We ran PBEsol + SOC on MgPt5P (space group P4/mmm) and found that its a-axis plasma energy is 3.9 eV and its ω_p (E ∥ c) is 3.7 eV.
We ran DFT (r2SCAN) on TmNiGe3 (space group Cmmm) and found that its a-axis plasma energy is 5.1 eV, its ω_p (E ∥ b) is 2.6 eV and its ω_p (E ∥ c) is 4.8 eV.
When Ta5Si (space group Cmmm) is calculated with DFT (r2SCAN), the a-axis plasma energy is 3.9 eV, the ω_p (E ∥ b) is 3.2 eV and the ω_p (E ∥ c) is 4.2 eV.
We ran DFT (r2SCAN) on TbHg (space group Pm-3m) and found that its free-carrier plasma frequency is 4.6 eV, its root-mean-square Fermi velocity is 0.53 ×10⁶ m/s, its density of states at the Fermi level for both spins is 0.75 per eV per atom, its dimensionless electron–phonon coupling (EPC) strength λ is 0.67, its λ_tr is 0.80 and its energy below which phonons contribute 50% of the transport coupling constant λ_tr is 6.1 meV.
When MgNi3Si6 (space group R-3m) is calculated with DFT (r2SCAN), the free-carrier plasma frequency is 5.3 eV, the root-mean-square Fermi velocity is 0.85 ×10⁶ m/s, the logarithmic moment ω_ln of the Eliashberg function is 27 meV, the root-mean-square phonon energy ħω_2 weighted by electron–phonon coupling is 32 meV, the EPC constant λ × second moment of the phonon energy ⟨ω²⟩ is 270 meV² and the phonon energy at which the cumulative electron-phonon coupling λ(ω) reaches half its total is 32 meV.
When Sr2MgZn7 (space group P-4m2) is calculated with DFT (r2SCAN), the free-carrier plasma frequency is 5.8 eV, the root-mean-square Fermi velocity is 0.74 ×10⁶ m/s, the logarithmic moment ω_ln of the Eliashberg function is 9.3 meV, the root-mean-square phonon energy ħω_2 weighted by electron–phonon coupling is 13 meV, the EPC constant λ × second moment of the phonon energy ⟨ω²⟩ is 94 meV² and the phonon energy at which the cumulative electron-phonon coupling λ(ω) reaches half its total is 10 meV.
When ScZr2 (space group Cmcm) is calculated with DFT (r2SCAN), the free-carrier plasma frequency is 3.1 eV, the root-mean-square Fermi velocity is 0.33 ×10⁶ m/s, the density of states at the Fermi level for both spins is 0.80 per eV per atom, the dimensionless electron–phonon coupling (EPC) strength λ is 0.43, the λ_tr is 0.45 and the energy below which phonons contribute 50% of the transport coupling constant λ_tr is 17 meV.
When Ta4GaC3 (space group P63/mmc) is calculated with DFT (r2SCAN), the a-axis plasma energy is 4.2 eV and the ω_p (E ∥ c) is 3.5 eV.